Formula  Case  Theory  Remark  ε_∞ (mean)
oxygen-deficient tetragonal Hf0.5Zr0.5O2 (P42/nmc), 3.12% of O sites vacant with no charge compensation  clamped to the polar phase's (111) plane at 0% biaxial strain, in its own lowest orientation, one quasi-random Hf16Zr16O62 cell  DFT-r2SCAN  not checked against measurements  5.32
polar orthorhombic (Pca21) ZrO2 with Y on 12.5% of the cation sites and compensating vacancies on 3.12% of the O sites  (111) film at +2% biaxial strain, one quasi-random Zr28Y4O62 cell  DFT-r2SCAN  not checked against measurements; the polar phase is strongly distorted; a more distorted form of the stress-free polar phase is lower  4.81
calcium-doped tetragonal ZrO2 (P42/nmc), 3.12% of cation sites, with O vacancies on 1.56% (compensating) plus 3.12% (uncompensated) of O sites  stress-free, one quasi-random Zr31CaO61 cell  DFT-PBEsol  not checked against measurements  6.10
t-ZrO2:Pr (P42/nmc) with 6.25% Pr on the cation sublattice and 1.56% charge-compensating V_O on the O sublattice  stress-free, one quasi-random Zr30Pr2O63 cell  DFT-HSE06  not checked against measurements  4.67
silicon-doped tetragonal-phase HfO2 (P42/nmc), doping level 6.25% of cation sites  clamped to the polar phase's (001) plane at +3% biaxial strain, in its own lowest orientation, one quasi-random Hf30Si2O64 cell  r²SCAN+rVV10  not checked against measurements; the tetragonal cell is distorted, and is tetragonal only on average  4.51
tetragonal ZrO2 (P42/nmc) whose cation sites are 6.25% Y and 3.12% Ce and whose O sites are 1.56% vacant for charge compensation  stress-free, one quasi-random Zr29Y2CeO63 cell  DFT (LDA)  not checked against measurements  5.58
monoclinic (P21/c) ZrO2 with Er on 18.8% of the cation sites and compensating vacancies on 4.69% of the O sites  stress-free, one quasi-random Zr26Er6O61 cell  DFT-r2SCAN  not checked against measurements  4.60
polar orthorhombic (Pca21) HfO2 with Lu on 3.12% of the cation sites and Ta on 3.12% of the cation sites  stress-free, one quasi-random Hf30LuTaO64 cell  DFT-HSE06  not checked against measurements  4.43
monoclinic (P21/c) Hf0.5Zr0.5O2 with Al on 3.12% of the cation sites and Ta on 3.12% of the cation sites  stress-free, one quasi-random Hf15Zr15AlTaO64 cell  DFT (LDA)  not checked against measurements  5.14
t-HfO2:Ba (P42/nmc) with 3.12% Ba on the cation sublattice and 1.56% charge-compensating V_O on the O sublattice  clamped to the polar phase's (111) plane at +1% biaxial strain, in its own lowest orientation, one quasi-random Hf31BaO63 cell  r²SCAN+rVV10  not checked against measurements; the tetragonal cell is distorted, and is tetragonal only on average  4.74
Y-doped monoclinic HfO2 (P21/c) with Y on 12.5% of cation sites and charge-compensating vacancies on 3.12% of O sites  stress-free, one quasi-random Hf28Y4O62 cell  DFT-HSE06  not checked against measurements  4.15
tetragonal (P42/nmc) ZrO2:Gd,F with Gd at a cation-site fraction of 6.25% and F at an anion-site fraction of 3.12%  stress-free, one quasi-random Zr30Gd2O62F2 cell  DFT-PBEsol  not checked against measurements  5.44
polar orthorhombic (Pca2_1) HfO2, Al on 12.5% of cation sites, Ge on 6.25% of cation sites, compensating O vacancies on 3.12% of O sites  stress-free, one quasi-random Hf26Al4Ge2O62 cell  DFT-PBEsol  not checked against measurements; the polar phase is strongly distorted; the cell is held, and may deform if free  4.87
Nd-doped monoclinic Hf0.5Zr0.5O2 (P21/c) with Nd on 18.8% of cation sites and charge-compensating vacancies on 4.69% of O sites  stress-free, one quasi-random Hf13Zr13Nd6O61 cell  r²SCAN+rVV10  not checked against measurements; a more distorted form of the stress-free monoclinic phase is lower  4.59
polar orthorhombic (Pca21) Hf0.5Zr0.5O2 with Ge on 3.12% of the cation sites and Ti on 3.12% of the cation sites  stress-free, one quasi-random Hf15Zr15GeTiO64 cell  DFT-HSE06  not checked against measurements  4.57
Ti-doped polar orthorhombic Hf0.5Zr0.5O2 (Pca2₁) with Ti on 25% of cation sites  stress-free, one quasi-random Hf12Zr12Ti8O64 cell  DFT-PBEsol  not checked against measurements  5.91
t-ZrO2:Y (P42/nmc) with 6.25% Y on the cation sublattice and 1.56% charge-compensating V_O on the O sublattice  stress-free, one quasi-random Zr30Y2O63 cell  r²SCAN+rVV10  -  5.04
polar orthorhombic (Pca21) HfO2 with Nd on 6.25% of the cation sites and compensating vacancies on 1.56% of the O sites  stress-free, one quasi-random Hf30Nd2O63 cell  r²SCAN+rVV10  not checked against measurements  4.70
ZrO2 (polar orthorhombic, No. 29) doped with Al and Ta on 3.12% and 3.12% of the cation sites respectively  stress-free, one quasi-random Zr30AlTaO64 cell  DFT-r2SCAN  not checked against measurements  5.01
monoclinic (P21/c) Hf0.5Zr0.5O2 with Cd on 3.12% of the cation sites and compensating vacancies on 1.56% of the O sites  stress-free, one quasi-random Zr16Hf15CdO63 cell  DFT (LDA)  not checked against measurements  5.11
tetragonal (P42/nmc) HfO2 with Be on 6.25% of the cation sites and compensating vacancies on 3.12% of the O sites  stress-free, one quasi-random Hf30Be2O62 cell  DFT (LDA)  not checked against measurements; the tetragonal cell is distorted, and is tetragonal only on average  5.00
monoclinic (P21/c) ZrO2 with Ce on 12.5% of the cation sites, with the dopants filling adjacent cation planes in turn, normal to the polar phase's c axis  stress-free, Zr28Ce4O64 cell  DFT-HSE06  not checked against measurements  4.62
polar orthorhombic (Pca2_1) HfO2, La on 12.5% of cation sites, Ce on 6.25% of cation sites, compensating O vacancies on 3.12% of O sites  stress-free, one quasi-random Hf26La4Ce2O62 cell  DFT-HSE06  not checked against measurements; the polar phase is strongly distorted  4.43
HfO2 with the monoclinic P21/c structure and dual cation substitution by La (6.25%) and Mo (3.12%)  stress-free, one quasi-random Hf29La2MoO64 cell  DFT (LDA)  not checked against measurements  5.16